ordered Al0.75Ga0.25P0.25As0.25Sb0.5 (space group Amm2); PET-OMAD-S (machine-learned potential) (remark: without LO-TO splitting); top optical phonon: 376 cm⁻¹
Ga3Al2BP6 (space group P3m1); BEEF-vdW; transverse speed of sound in a polycrystal: 4.014 km/s; elastic Debye temperature: 493.0 K
Co2Fe (space group C2/c); vdW-DF-cx; density of states within about 0.2 eV of the Fermi level: 1.149 states/eV per atom; spin polarisation near the Fermi level: -44.90 %; largest spin moment on one atom: 2.466 μB
In4NAs3 (space group Pmm2), using the In4NP3 cell parameters; DFT-PBEsol (remark: without LO-TO splitting); top optical phonon: 513 cm⁻¹